Computed values

Q: What does PBEsol ΔSCF on r2SCAN+rVV10 geometries give for a Se atom (in C3H9ClSbSeSi; bonded to Si and Sb; accepting an H bond from O) of the adsorbed product of the step O-SbCl2* + Se(SiMe3)2 → O-SbCl(Se(SiMe3))* + SiMe3Cl (earlier: SbCl3 binds at O-H and loses Cl as HCl) on α-cristobalite SiO2(101) with 4.9 single silanols per nm² (coverage 0.61 per nm²) (remark: not checked against measurements; the product may have lower forms; less sure, as electrons probably drifted into a level that the hole pulls down)?
A: The core-level Se 3d5/2 binding-energy shift (relative to Se bonded to 2 Si in gaseous Se(SiMe3)2) is 0.03 eV.